An O atom (neighbours Zn at 2.00 Å (which has 4 O), In at 2.15 Å (6 O), In at 2.16 Å (6 O), In at 2.20 Å (6 O)) in InGaZnO4 (amorphous) (melt-quench model no. 2, without defects) was studied in LAK ΔSCF on r2SCAN geometries (remark: not checked against measurements; a learned potential made the glass), where its ΔE_B(O 1s) with respect to the pristine-film O average equals -0.30 eV.

Within HSE06 ΔSCF on r2SCAN geometries, an O atom (neighbours In at 2.10 Å (which has 5 O), In at 2.25 Å (6 O), In at 2.25 Å (6 O), In at 2.30 Å (6 O)) in In2O3 (amorphous) (melt-quench model no. 1, without defects) (remark: not checked against measurements; a learned potential made the glass) is found to have a ΔE_B(O 1s) with respect to the pristine-film O average of -0.03 eV.

An O atom (in C2H3O2; bonded to C; accepting an H bond from O) of reacted acetic acid (split into C2H3O2 (on Al) and H (on O)) on Al2O3(0001) (α phase, clean surface) (coverage = 0.73/nm2) was studied in HSE06 ΔSCF on r2SCAN+rVV10 geometries (remark: not checked against measurements; other products may be lower), where its ΔBE(O 1s) vs. O bonded to C in AcOH(g) equals -1.14 eV.

Within r2SCAN ΔSCF on r2SCAN+rVV10 geometries, an O atom (in CH3O3S; bonded to S, and to Si of the surface) of the adsorbed product of the step OH* + MeSO3H → O3SMe* + H2O on silanol-terminated SiO2 (α-cristobalite, (101) face) with 4.9 single ≡Si–OH sites per nm² (coverage = 0.61/nm2) (remark: not checked against measurements; the product may have lower forms) is found to have an O 1s binding energy shift relative to O bonded to S in gas-phase methanesulfonic acid of 0.89 eV, an initial-state part of the O 1s shift (relative to O bonded to S in gaseous MeSO3H) of 1.92 eV and a final-state (screening) part of the O 1s shift (relative to O bonded to S in gaseous MeSO3H) of -1.03 eV.

Within r2SCAN ΔSCF, an O atom (neighbours Ga at 1.86 Å (which has 4 O), Zn at 1.97 Å (4 O), In at 2.04 Å (5 O); 3.13 Å from the defect) at an O vacancy (charge 0; the missing O was bonded to 1 In and 2 Ga; nearest metals Ga at 1.5 Å, Ga at 1.6 Å, In at 2.3 Å, Zn at 3.1 Å and Ga at 3.4 Å) in amorphous In-Ga-Zn-O (In:Ga:Zn = 1:1:2) (remark: not checked against measurements; a learned potential made the glass) is found to have a ΔE_B(O 1s) with respect to the pristine-film O average of 0.08 eV.

An O atom (bonded to 2 Si at 1.63 to 1.64 Å with an angle of 142°; 5.1 Å into the amorphous SiO2 from the interface) in a stack of monoclinic HfO2(001)/amorphous SiO2 stack was studied in r2SCAN ΔSCF on HSE06 geometries (remark: atoms' shifts narrowly missed their lab check; one small model of the interface; includes this model's interface dipole), where its shift in the oxygen 1s binding energy from its average in the interior of the monoclinic HfO2 equals 2.05 eV.

Within HSE06 ΔSCF on r2SCAN geometries, an O atom (of a hydroxyl; neighbours Ga at 1.92 Å (which has 4 O), Zn at 2.08 Å (4 O), Zn at 2.22 Å (5 O); H at 0.970 Å; 0.97 Å from the defect) at interstitial H (charge +1; as a hydroxyl; nearest metals Ga at 2.4 Å, Zn at 2.5 Å, Zn at 2.6 Å, Ga at 2.8 Å and Zn at 3.1 Å) in a-GaZnO (Ga:Zn = 1:2) (remark: a learned potential made the glass; without the cell's charged background, about 0.2 eV higher per unit of positive charge) is found to have a ΔE_B(O 1s) with respect to the pristine-film O average of 2.43 eV.

Within r2SCAN ΔSCF on r2SCAN+rVV10 geometries, an O atom (bonded to H and C; donating an H bond to N) of intact adsorbed HCOOH on clean (100)-oriented TiN surface (coverage = 0.86/nm2) (remark: not checked against measurements; at best metastable, as a reacted form is lower) is found to have an O 1s CLS with the bare substrate's work function added, vs. gaseous HCOOH (O site bonded to H and C) of -4.61 eV, an initial-state part of the O 1s shift (relative to O bonded to H and C in gaseous HCOOH, after adding the adsorbate-free surface's work function) of -0.85 eV and a final-state (screening) part of the O 1s shift (relative to O bonded to H and C in gaseous HCOOH, after adding the adsorbate-free surface's work function) of -3.76 eV.

Within HSE06 ΔSCF on r2SCAN geometries, an O atom (of a hydroxyl; neighbours Zn at 2.05 Å (which has 4 O), In at 2.21 Å (5 O), Zn at 2.21 Å (5 O); H at 0.986 Å; 0.99 Å from the defect) at interstitial H (charge -1; as a hydroxyl; nearest metals Zn at 2.5 Å, In at 2.7 Å, In at 2.8 Å, Ga at 2.9 Å and Zn at 2.9 Å) in amorphous In-Ga-Zn-O (In:Ga:Zn = 2:2:1) (remark: a learned potential made the glass; it may ionize in a larger cell; metals trap two of the electrons, and in HSE06 such forms are almost never as stable as charge +1; includes a lasting rearrangement of the glass; without the cell's charged background, about 0.2 eV higher per unit of positive charge) is found to have a ΔE_B(O 1s) with respect to the pristine-film O average of 1.34 eV.

Within r2SCAN ΔSCF on HSE06 geometries, an O atom (bonded to 2 Si at 1.62 to 1.65 Å with an angle of 132°; 3.1 Å from the defect's centre; 1.5 Å into the amorphous SiO2 from the interface) at a Si dangling bond (backed by three Si, a centre of the Pb family) (charge 0; spin moment 1 μB; 0.9 Å into the Si from the interface) in a stack of model 3 of the SiO2/Si(001) interface (remark: atoms' shifts narrowly missed their lab check; one small model of the interface; the mean of any spin-split line) is found to have a ΔE_B(O 1s) relative to the same atom in the defect-free system of -0.03 eV.

An O atom (neighbours Ga at 1.82 Å (which has 4 O), In at 2.07 Å (5 O), In at 2.09 Å (6 O)) in amorphous In-Ga-Zn-O (In:Ga:Zn = 3:1:1) (melt-quench model no. 4, without defects) was studied in LAK ΔSCF on r2SCAN geometries (remark: not checked against measurements; a learned potential made the glass), where its ΔE_B(O 1s) with respect to the pristine-film O average equals 0.21 eV.

An O atom (in OH; bonded to H, and to 2 Hf of the surface) of reacted H2O (split into OH (on Hf) and H (on O)) on bare, unpassivated (001) surface of the monoclinic polymorph of HfO2 (coverage = 0.95/nm2) was studied in PBEsol ΔSCF on r2SCAN+rVV10 geometries (remark: not checked against measurements; the surface is metastable, as it has a lower form; other products may be lower), where its ΔE_B(O 1s) relative to O bound to 2 H in H2O(g) equals -2.54 eV.

Interstitial C in β-Ga2O3 [#12] (charge 0, on the O site with 3 Ga at 1.84 to 1.94 Å, atom: O with 1 C at 1.26 Å and 1 Ga at 1.92 Å, 1.3 Å from the defect) was studied in r2SCAN ΔSCF (remark: such values missed their lab check), where its ΔE_B(O 1s) relative to the same site in the perfect lattice equals 1.59 eV, its O 1s BE shift referenced to the mean over O sites in the pristine host equals 1.36 eV, its O 1s BE shift due to initial-state effects, relative to the same lattice site in the pristine bulk equals 1.35 eV and its screening contribution to the O 1s binding-energy shift with respect to the corresponding site in the pristine crystal equals 0.24 eV.

An O vacancy in antiferrodistortive SrTiO3 (charge +2, on the O site with 2 Ti at 1.96 Å and 4 Sr at 2.76 Å, atom: O with 2 Ti at 1.93 to 2.00 Å and 4 Sr at 2.67 to 2.98 Å, 2.6 Å from the defect) was studied in PBEsol ΔSCF on r2SCAN geometries (remark: such values missed their lab check), where its ΔE_B(O 1s) relative to the same site in the perfect lattice equals 0.10 eV and its O 1s BE shift referenced to the mean over O sites in the pristine host equals 0.09 eV.

An O atom (of a hydroxyl; neighbours Zn at 2.11 Å (which has 4 O), In at 2.22 Å (4 O), In at 2.26 Å (7 O); H at 0.967 Å; 0.97 Å from the defect) at interstitial H (charge -1; as a hydroxyl; nearest metals Ga at 2.4 Å, In at 2.5 Å, In at 2.6 Å, Zn at 2.7 Å and In at 3.0 Å) in amorphous In-Ga-Zn-O (In:Ga:Zn = 2:1:1) was studied in r2SCAN ΔSCF (remark: a learned potential made the glass; it may ionize in a larger cell; metals trap two of the electrons, and in HSE06 such forms are almost never as stable as charge +1; without the cell's charged background, about 0.2 eV higher per unit of positive charge), where its ΔE_B(O 1s) with respect to the pristine-film O average equals 0.66 eV.

Within r2SCAN ΔSCF, an O atom (neighbours Ga at 1.84 Å (which has 4 O), Ga at 1.84 Å (4 O), Zn at 2.21 Å (4 O); 2.7 Å from the defect) at an O vacancy holding one H (charge +1; as H on metal; the missing O was bonded to 1 In and 2 Ga; nearest metals Ga at 2.0 Å, In at 2.0 Å, Ga at 2.4 Å, Ga at 3.5 Å and Zn at 3.5 Å) in amorphous In-Ga-Zn-O (In:Ga:Zn = 2:3:1) (remark: not checked against measurements; a learned potential made the glass; without the cell's charged background, about 0.2 eV higher per unit of positive charge) is found to have a ΔE_B(O 1s) with respect to the pristine-film O average of -0.03 eV.